compound & space group & system & method & remark & result \\
\hline
gaseous IrCp(C2H4)(CO) & - & name: carbonyl(cyclopentadienyl)(ethylene)iridium & r2SCAN-D4//ωB97X-D3(BJ) & not checked against measurements & vertical IP 7.49 eV; adiabatic ionisation potential (AIP) 7.22 eV \\
Pt & Fm-3m & interstitial N, most stable site, N next to 4 Pt & r2SCAN & run without spin, though r2SCAN would give the crystal moments & smallest ħω of the three localized N modes in a rigid host lattice 83 meV; second-lowest of the three local vibrational mode energies of N (host atoms fixed) 83 meV; highest of the three localised-mode energies of nitrogen (frozen host) 83 meV \\
[PbF(H2O)3]⁺(aq) = [PbF(OH)(H2O)2](aq) + H⁺(aq) & - & - & DLPNO-CCSD(T)/CBS//B3LYP-D4 plus ωB97M-V/SMD solvation with no outer waters and a literature proton hydration energy & the same calculation in ωB97M-V/SMD missed its lab check; the method's mean absolute error on like measurements is 4.4 log units & acidity constant pK_a at 25 °C 9.2 \\
amorphous In-Ga-Zn oxide (In:Ga:Zn = 2:3:1) & - & In atom (bonded to 6 O; 2.45 Å from the defect) at interstitial H (charge +1; as a hydroxyl; nearest metals Ga at 2.4 Å, In at 2.4 Å, Zn at 2.5 Å, Ga at 2.6 Å and Ga at 2.9 Å) & HSE06 on r2SCAN geometries & such values missed their lab check, which had only other elements; a learned potential made the glass & ¹¹⁵In NQCC (C_Q) -186 MHz \\
the transition state of the gas-phase oxidative addition Ru(PhEt) + H2O → RuH(PhEt)(OH) & - & triplet path; PhEt: ethylbenzene & ωB97X-D3(BJ) & - & absolute frequency of the imaginary mode 1216 cm-1; net charge of the first reactant fragment from Hirshfeld population analysis 0.17 e; total spin population on the atoms of the first reactant 1.73 \\
gas-phase reaction InMe2(NEtMe) → InMe2 + NEtMe & - & - & PBE0-D3(BJ) & - & reactant In-N distance to the leaving group 2.036 Å; summed Wiberg-Mayer bond order to the departing ligand 0.92; relaxed force constant of the dissociating bond 271 N/m; q_Bader(LG), reactant (LG = leaving group) -0.56 e; De (frozen fragment geometries) 275 kJ mol⁻¹ \\
Sb-doped, O-deficient tetragonal HfO2 (P42/nmc) with Sb on 18.8% of cation sites and compensating vacancies on 4.69% of O sites & - & zero stress, one Hf26Sb6O61 special quasirandom structure (SQS) & r2SCAN & the same calculation in r2SCAN+rVV10 missed its lab check; the tetragonal cell is distorted, and is tetragonal only on average & energy above the polar orthorhombic phase (Pca2_1) -11.4 meV per formula unit \\
InGaZnO4 & P2/m, No. 10 & F interstitial (F_i), Ga and Zn ordered in rows, charge +2, spin 3/2, about Cs symmetry, nucleus: F with 1 Ga at 1.92 Å and 2 Zn at 1.99 to 2.00 Å, part of the defect, 4.45 Å from the atom with the most spin & PBEsol on HSE06 geometries & - & spin density integrated over the atom's Voronoi cell 0.041 electrons \\
surface decomposition of SiBr3I* to SiBr2I* + Br* on the Si termination of Mo3Si(110) & - & - & harmonic transition-state theory on r2SCAN+rVV10//rev-vdW-DF2 & the same calculation in rev-vdW-DF2 missed its lab check on barriers; DFT didn't follow the whole path & log10(kf/s⁻¹) at 200 °C 11.5; log10(kf/s⁻¹) at 300 °C 11.7; log10(kf/s⁻¹) at 400 °C 11.8; log10 of the backward rate constant in site⁻¹ s⁻¹ at 300 °C and unit coverages -2.1; log10 of the fraction of gas-phase collisions with the surface that lead to reaction at 300 °C 0.0 \\
solid BBr3 & - & molecular crystal, space group P63/m, 2 formula units per primitive cell & r2SCAN-D4//rev-vdW-DF2 & the same calculation in rev-vdW-DF2 missed its lab check on differences between like compounds & static sublimation energy without vibrational contributions 43.9 kJ mol⁻¹; sublimation enthalpy ΔH_sub at 298 K 39.0 kJ mol⁻¹; van der Waals (D4) contribution to the static-lattice sublimation energy 26.1 kJ mol⁻¹ \\
bare (110) face of molybdenum & - & reaction MoO2Cl2 → MoO2Cl* + Cl* at a full inhibitor layer of ethanethiol (bound by EtSH → C2H5S* + ½ H2; 5.9 per nm²), A = 1.54 nm², P = 10 Pa & transition-state theory on rev-vdW-DF2//r2SCAN+rVV10 & not checked against measurements; from a constrained structure, not a true saddle; the adsorbed precursor is ionized, so this holds only at about one per cell; the product can fall back, so it assumes a further step that takes 1 s; the top may be a constrained point on the way into the layer; with estimated vibrations & log10 of the net turnover frequency in s⁻¹ at 250 °C, neglecting competing reactions -3.5; log10 of the net turnover frequency in s⁻¹ at 400 °C, neglecting competing reactions -2.8; log10 of the net turnover frequency in s⁻¹ at 550 °C, neglecting competing reactions -3.5 \\
Co(0001) with adsorbed CH3N(CH)NH2 & - & - & rev-vdW-DF2 & - & q_ads (Bader) -0.35 e; ΔΦ upon adsorption (1 adsorbate per 0.85 nm²) -1.67 eV; highest adsorbate normal-mode frequency (harmonic approximation) 3350 cm-1 \\
dissociation of adsorbed cyclo[C(CH3)CH2CH2CH2CH] into cyclo[C(CH3)CH2CH2CHCH]* and H* on Ir(111) & - & - & r2SCAN+rVV10//rev-vdW-DF2 & the same calculation in rev-vdW-DF2 missed its lab check & reaction barrier measured from the adsorbed reactant 0.41 eV; transition-state energy relative to the gas-phase reactant -1.34 eV \\
the gas-phase ion-pair formation e⁻ + PS → P⁺ + S⁻ + e⁻ & - & - & PBE0-D3(BJ)//ωB97X-D3(BJ) & not checked against measurements & thermodynamic energy threshold E_thr at 0 K 12.94 eV \\
the gas-phase reaction NbCl4 → NbCl3 + Cl & - & - & ωB97M-V//PBE0-D3(BJ) & not checked against measurements & bond dissociation enthalpy (BDE) at 298 K 396.1 kJ mol⁻¹; Gibbs free energy change of the reaction at 298 K and 1 bar 354 kJ mol⁻¹; Gibbs free energy change of the reaction at 500 K and 1 bar 325 kJ mol⁻¹; Gibbs free energy change of the reaction at 700 K and 1 bar 296 kJ mol⁻¹ \\
bare (110) face of tungsten & - & reaction HfCp2Me2 → Hf(C5H5)2Me* + Me* (HfCp2Me2 = bis(cyclopentadienyl)dimethylhafnium) at a full inhibitor layer of ethanol (bound by EtOH → C2H5O* + ½ H2; 6.7 per nm²), less one molecule per cell,, lateral cell area: 1.48 nm² & r2SCAN+rVV10 & not checked against measurements; an unconfirmed saddle; the reference layer relaxed to a lower form & TS energy relative to separated reactants 1.73 eV; surface reaction barrier starting from the adsorbed state 2.43 eV; change in transition-state energy due to the inhibitor (inhibited − uninhibited, most favorable site on each) 4.14 eV \\
monoclinic ZrO2 & - & vacancy on the O sublattice (V_O), charge -1, spin 1/2, on the O site with 4 Zr at a mean 2.21 Å, about C1 symmetry, nucleus: O with 3 Zr at 2.05 to 2.14 Å, 5.2 Å from the atom with the most spin & r2SCAN on HSE06 geometries & - & electric quadrupole interaction constant eQV_zz/h of O-17 -0.69 MHz; spin density integrated over the atom's Voronoi cell 0.005 electrons \\
phosphorus-substituted Al0.75Sc0.25N in the wurtzite structure at an anion-site concentration of 4.17% & - & zero stress, one Al36Sc12P2N46 special quasirandom structure (SQS) & r2SCAN & - & static dielectric tensor component ε11 = ε22 at constant strain (3 ∥ c) 9.62; ε33^S (static) 12.50 \\
BaPd2Sb2 & I4/mmm, No. 139 & r2SCAN-optimized geometry & HSE06 + Boltzmann transport with a constant relaxation time & the same calculation in r2SCAN missed its lab check on Hall coefficients for a constant mean free path; without dispersion, so weakly bound layers or chains may lie too far apart & 295 K ordinary Hall coeff. (low field, B along a, − for electrons, + for holes) 2.44 ×10⁻¹⁰ m³/C; low-field ordinary Hall coefficient RH at 295 K for B ∥ c -0.605 ×10⁻¹⁰ m³/C; ordinary RH at 295 K (low-field limit, directional average, negative if electron-like) 1.43 ×10⁻¹⁰ m³/C \\
the gas-phase ligand exchange SiH(CH3)3 + Zn(C2H5)2 → Si(CH2CH3)(CH3)3 + ZnH(C2H5) & - & - & ωB97X-D3(BJ) & - & activation entropy at 298 K and 1 bar relative to the separated reactants on the singlet surface -186.7 J/(mol K); zero-point energy correction to the activation enthalpy from separated reactants (singlet pathway) 2.5 kJ mol⁻¹ \\
fluorite CaF2 & - & Cl interstitial (Cl_i) & HSE06 & a lower state may be missing; the host's gap may be too narrow; this method missed its lab check & trap level Et − Ev (+1/−1) 2.97 eV; trap depth Ec − Et (+1/−1) 6.48 eV \\
the second intermediate in the aqueous cleavage of the Si-O bond of Si(OSiH3)F2-OSiH3 (a cluster model of SiO2) by water (helped by F⁻) & - & 3 further explicit waters, etchant at 1 mol/L, associative path; at this point: adduct & B3LYP-D4/C-PCM & - & r(Si–O_leaving) 1.676 Å \\
gaseous VO2 & - & name: vanadium dioxide & ωB97M-V//ωB97X-D3(BJ) & - & V(3d) character of the hole left by vertical ionisation 73 %; O(2p) character of the hole left by vertical ionisation 19 %; V(4s) character of the hole left by vertical ionisation 6 %; r.m.s. radius of the orbital that loses an electron on vertical ionisation 1.2 Å \\
the product complex of the gas-phase ligand exchange WCl5 + Zn(C2H5)2 → W(C2H5)Cl4 + Zn(C2H5)Cl & - & doublet & ωB97X-V & - & scissile W–Cl bond distance 2.54 Å; W-Cl Mayer bond order (bond broken by the reaction) 0.59; scissile Zn–C bond distance 4.40 Å; Zn-C Mayer bond order (bond broken by the reaction) 0.00; W–C distance (bond formed in the reaction) 2.08 Å; Mayer bond order of the W–C bond formed in the reaction 1.13 \\